dissociation of adsorbed Al(CH$_3$O)(CH$_3$) into adsorbed Al(CH$_3$) and CH$_3$O on the Al-terminated Al$_3$Ta(110) surface / rev-vdW-DF2 / Al-O separation at the saddle point for the dissociating bond 2.58 Å / imaginary frequency of the transition state (magnitude, rigid slab) 94 1/cm / net atomic Bader charges summed over the adsorbate in the transition state -0.71 e / ZPE(TS) − ZPE(reactant state) -0.02 eV